DFT results

Task: estimate the r2SCAN with HSE06 band edges result for barium at the potassium position in KLi₄NbO₅ (No. 2) (defect formation energy minimized over growth conditions).
Answer: formation energy with Fermi level in mid gap -0.57 eV

Task: estimate the r2SCAN with HSE06 band edges result for an interstitial hydrogen atom in Hf₃SiO₈ (No. 121) (defect formation energy minimized over growth conditions).
Answer: formation energy with Fermi level in mid gap 1.41 eV

Q: What does r2SCAN with HSE06 band edges give for boron at the germanium position in zinc-blende GeSi (No. 216)?
A: The transition level above valence band (0/-1) is 0.03 eV and the transition level below conduction band (0/-1) is 1.07 eV.

Q: What does r2SCAN with HSE06 band edges give for Y on Si's site in diamond cubic Si (Fd-3m)?
A: The zero phonon line (hole capture at charge -1) is 0.75 eV, the relaxation energy (hole capture at charge -1) is 0.23 eV, the mean phonon energy (hole capture at charge -1) is 25 meV, the lower bound on the Huang Rhys factor (hole capture at charge -1) is 9.1, the classical barrier to nonradiative capture (hole capture at charge -1) is 0.31 eV and the emission peak if radiative (hole capture at charge -1) is 0.53 eV.

Task: estimate the r2SCAN+rVV10 with HSE06 band edges result for a beryllium vacancy in Hg₂BeTe₃ (No. 36) (remark: further charges may be stable).
Answer: zero phonon line (electron capture at charge 0) 0.92 eV, relaxation energy (electron capture at charge 0) 0.84 eV, mean phonon energy (electron capture at charge 0) 11 meV, lower bound on the Huang Rhys factor (electron capture at charge 0) 74.9 and classical barrier to nonradiative capture (electron capture at charge 0) 0.00 eV

Q: What does r2SCAN+rVV10 give for the (001) surface of KHgSbS₃ (No. 15) (terminated by K over Sb)?
A: The surface energy is 0.19 J/m2.

Q: What does r2SCAN give for the (100) surface of Pd₅GaP (No. 123) (terminated by Pd₃P over Pd₂Ga and, on the other side, terminated by Pd₂Ga over Pd₃P)?
A: The mean surface energy is 1.47 J/m² and the mean tensile surface stress averaged over directions is 1.6 N/m.

Q: What does r2SCAN with HSE06 band edges give for interstitial Ti in ferroelectric LiNbO3 (R3c) (in the growth that favours it most)?
A: The formation energy with Fermi level at valence band top (charge +4) is -14.01 eV and the formation energy with Fermi level at valence band top (charge +2) is -6.06 eV.

Task: estimate the r2SCAN result for the (110) surface of MgZrPt₂ (No. 225) (terminated by MgZrPt₂ over MgZrPt₂).
Answer: work function 4.01 eV

Task: estimate the HSE06 result for diffusion of interstitial hydrogen in zinc-blende BN (charge state +1) (remark: this method missed its lab check).
Answer: migration barrier (in all three dimensions) 0.37 eV

Q: What does HSE06 give for Zr₂SeS₃ (No. 31)?
A: The theoretical layer band gap is 1.60 eV.

Q: What does r2SCAN+rVV10 with HSE06 band edges give for tin at the bismuth position in BiSbTe₃ (No. 10)?
A: The transition level above valence band (0/-1) is 0.00 eV and the transition level below conduction band (0/-1) is 0.63 eV.

Q: What does r2SCAN give for the (001) surface of TiAu (No. 123) (terminated by Ti over Au)?
A: The work function is 3.74 eV.

Task: estimate the HSE06 result for a cadmium self-interstitial in CdBe₂Se₃ (No. 43).
Answer: transition level above valence band (+2/+1) 1.82 eV, transition level below conduction band (+2/+1) 1.52 eV, transition level above valence band (+1/0) 2.18 eV, transition level below conduction band (+1/0) 1.16 eV, transition level above valence band (0/-1) 2.98 eV and transition level below conduction band (0/-1) 0.36 eV

Q: What does r2SCAN give for the (100) surface of NbRu (P4/mmm) (ending in half a plane of Ru over Nb)?
A: The outer atoms move out from slab middle (Ru) is -0.33 Å.

Task: estimate the r2SCAN result for a neutral aluminum vacancy in Zr₅Al₃C (No. 193) (μ_Al at the Al-rich limit).
Answer: formation energy 2.38 eV